Calculated properties

Within r2SCAN+rVV10 with HSE06 band edges, V on Cd's site in Hg3CdS4 [Pmn21] (in the growth that favours it most) (remark: further charges may be stable) is found to have a formation energy with Fermi level at valence band top (charge +3) of -0.84 eV, a formation energy with Fermi level at valence band top (charge +2) of -0.56 eV and a formation energy with Fermi level at valence band top (charge +1) of -0.23 eV.

A (0001)-oriented surface of tantalum gallium carbide (Ta3GaC2) [P63/mmc] (top layer Ga, then Ta and, on the other side, top layer Ta, then C) was studied in r2SCAN, where its mean surface energy equals 2.56 J/m² and its mean tensile surface stress averaged over directions equals 1.0 N/m.

Within r2SCAN, the (001) surface of MgIr3Ga2 [P4/mmm] (ending in half a plane of Ir over Ga) is found to have a work function of 4.20 eV.

A (10-11)-oriented surface of Y8Si3AsTe4 [R-3m] (top layer 2 Y, then Si2Te2 and, on the other side, top layer 2 Y, then SiAsTe2) was studied in r2SCAN+rVV10, where its mean surface energy equals 1.49 J/m² and its mean tensile surface stress averaged over directions equals -0.3 N/m.

Within r2SCAN, a (001)-oriented surface of Sc-Pd-Zn compound Sc4Pd3Zn [P4/mmm] (top layer Pd, then Sc and Zn) is found to have a work function of 4.15 eV.

Within r2SCAN, a neutral B vacancy in YRh4B4 [P42/nmc] (B-rich) is found to have a unrelaxed formation energy of 1.10 eV and a change of net moment of 0.0 μB.

A random alloy of Cr2Ga0.5Al0.5C [P63/mmc] was studied in r2SCAN, where its mean sizes of spin moments in atomic spheres (Cr) equals 1.78 μB, its mean sizes of spin moments in atomic spheres (Al) equals 0.09 μB and its mean sizes of spin moments in atomic spheres (Ga) equals 0.09 μB.

Within r2SCAN with HSE06 band edges, a Pt_{Sn} center in calcium platinum tin oxide (Ca2PtSnO6) [P21/c] is found to have a transition level above valence band (+1/0) of 0.11 eV, a transition level below conduction band (+1/0) of 2.64 eV, a transition level above valence band (0/-1) of 2.37 eV, a transition level below conduction band (0/-1) of 0.39 eV, a transition level above valence band (-1/-2) of 2.71 eV and a transition level below conduction band (-1/-2) of 0.05 eV.

A N_{Se} center in BaB2Se4 [Cccm] (8l site at (0.25, 0.89, 0)) was studied in r2SCAN+rVV10 with HSE06 band edges, where its transition level above valence band (0/-1) equals 0.96 eV and its transition level below conduction band (0/-1) equals 1.58 eV.

A Va_{Hg} center in HgCd2SeS2 [Cmc21] was studied in r2SCAN+rVV10 with HSE06 band edges (remark: further charges may be stable), where its transition level above valence band (+2/-1) equals 0.50 eV, its transition level below conduction band (+2/-1) equals 0.89 eV, its transition level above valence band (-1/-2) equals 0.76 eV and its transition level below conduction band (-1/-2) equals 0.63 eV.

Within r2SCAN with HSE06 band edges, a Sb_{i} center in Na3SbO3 [I-43m] (remark: further charges may be stable) is found to have a unpaired electrons (charge +3) of 0.00, a unpaired electrons (charge +1) of 0.00, a unpaired electrons (charge 0) of 1 and a unpaired electrons (charge -1) of 0.00.

A Si_{P} center in calcium iridium phosphide (CaIr2P2) [P3221] was studied in HSE06, where its transition level above valence band (0/-1) equals 0.00 eV and its transition level below conduction band (0/-1) equals 0.72 eV.

Within r2SCAN+rVV10 with HSE06 band edges, a S_{O} center in C4H2Cl2N4O2 [C2/c] (8f (0.02, 0.16, 0.08)) (remark: further charges may be stable) is found to have a transition level above valence band (+1/0) of 0.16 eV and a transition level below conduction band (+1/0) of 3.34 eV.

The (121) surface of GdScS3 [Pnma] (ending in S over 2 S) was studied in r2SCAN, where its filled surface states above valence top equals 0.19 eV and its tensile surface stress averaged over directions equals 1.2 N/m.

Within r2SCAN with HSE06 band edges, N on O's site in SrSeO4 [P21/c] (site 4e at 0.33 0.61 0.02, in equilibrium with the phases into which the crystal would decompose) (remark: further charges may be stable) is found to have a formation energy with Fermi level in mid gap of 4.53 eV.

Within r2SCAN, a (010)-oriented surface of orthorhombic calcium titanate (top layer O, then Ti, from the bulk band edges) is found to have an ionization potential of 6.98 eV.

A (0001)-oriented surface of La-Rh compound LaRh3 [R-3m] (top layer Rh, then La and, on the other side, top layer La, then 3 Rh) was studied in r2SCAN, where its mean surface energy equals 1.51 J/m² and its mean tensile surface stress averaged over directions equals 3.1 N/m.

Within r2SCAN with HSE06 band edges, a F_{O} center in majindeite (Mg2Mo3O8) (6c site (0.49, 0.51, 0.58)) (remark: further charges may be stable) is found to have a unpaired electrons (charge +1) of 0.00 and a unpaired electrons (charge 0) of 1.

La on Ca's site in Ca2SnO4 [Pbam] (in the growth that favours it most) was studied in r2SCAN with HSE06 band edges, where its formation energy with Fermi level at valence band top (charge +1) equals -2.68 eV, its formation energy with Fermi level at valence band top (charge 0) equals 1.77 eV and its formation energy with Fermi level at valence band top (charge -1) equals 6.55 eV.

A W_{Ga} center in zinc-blende gallium arsenide [F-43m] was studied in r2SCAN with HSE06 band edges, where its transition level above valence band (+1/0) equals 0.88 eV, its transition level below conduction band (+1/0) equals 0.48 eV, its transition level above valence band (0/-1) equals 1.22 eV and its transition level below conduction band (0/-1) equals 0.14 eV.

Within r2SCAN+U, a (100)-oriented surface of melilite Sr2CoGe2O7 (top layer a half-occupied layer of CoO, then O) is found to have a surface energy of 1.20 J/m².

A Sm_{Cd} center in CdGa4P4S [R3m] was studied in HSE06 (remark: 4f levels left out), where its transition level above valence band (+1/0) equals 2.34 eV and its transition level below conduction band (+1/0) equals 0.02 eV.

A Va_{Ag}^{0} center in AgBS2 [R3c] (under silver-rich conditions) was studied in r2SCAN, where its defect formation energy equals 0.97 eV.

A random alloy of Sr0.917Ca0.083Ta2O6 [Pnma] was studied in HSE06, where its calculated band gap equals 4.88 eV.

Al as a dilute alloying solute in WFe2 Laves phase was studied in r2SCAN (remark: it replaces Fe), where its heat of solution at saturation equals -0.12 eV and its change of volume equals -0.3 Å³ per solute atom.

A H_{i} center in Li2GeO3 (lithium metagermanate) [Cmc21] (growth conditions most conducive to defect formation) was studied in r2SCAN with HSE06 band edges, where its formation energy with Fermi level in mid gap equals 0.71 eV.

A Cr_{Sn} center in wurtz-kesterite Li2ZnSnSe4 (growth conditions most conducive to defect formation) was studied in r2SCAN with HSE06 band edges, where its formation energy with Fermi level at valence band top (charge +2) equals 1.16 eV, its formation energy with Fermi level at valence band top (charge +1) equals 0.98 eV, its formation energy with Fermi level at valence band top (charge 0) equals 1.26 eV, its formation energy with Fermi level at valence band top (charge -1) equals 2.95 eV and its formation energy with Fermi level at valence band top (charge -2) equals 5.60 eV.

Within r2SCAN with HSE06 band edges, N on Zn's site in orthorhombic ZnSiN2 [Pna21] is found to have a unpaired electrons (charge +2) of 1, a unpaired electrons (charge +1) of 0.00, a unpaired electrons (charge 0) of 1, a unpaired electrons (charge -1) of 2, a unpaired electrons (charge -2) of 1 and a unpaired electrons (charge -3) of 0.00.

Within r2SCAN, a (11-20)-oriented surface of barium palladium tungsten oxide (BaPdWO6) [P312] (top layer O, then O, from the bulk band edges) is found to have an ionization potential of 6.74 eV.

A (011)-oriented surface of CsErSiS4 [P212121] (top layer S (out of 3 S), then a half-occupied layer of Er, S, Si, 2 S (out of 3 S) and Cs) was studied in r2SCAN+rVV10, where its outer atoms move out from slab middle (S) equals -0.12 Å.

Within HSE06, a Ba_{K} center in potassium silver sulfide (K2Ag4S3) [C2/m] (crystallographic site 4i, (x, y, z) = (0.17, 0, 0.34)) is found to have a transition level above valence band (+1/0) of 0.86 eV and a transition level below conduction band (+1/0) of 0.02 eV.

Within r2SCAN+rVV10 with HSE06 band edges, a N_{Se} center in magnesium zinc selenide (MgZnSe2) [R3m] (3a position (0, 0, 0.62), optimal growth conditions for forming this defect) (remark: further charges may be stable) is found to have a formation energy with Fermi level at valence band top (charge +1) of 3.08 eV, a formation energy with Fermi level at valence band top (charge 0) of 2.27 eV and a formation energy with Fermi level at valence band top (charge -1) of 2.82 eV.